* Sr(OH)Br in C2/m: r2SCAN vibrational free energy (50 K) 98 meV/atom, vibrational free energy (100 K) 94 meV/atom, vibrational free energy (200 K) 76 meV/atom, vibrational free energy (298 K) 50 meV/atom, vibrational free energy (600 K) -67 meV/atom, vibrational free energy (1000 K) -275 meV/atom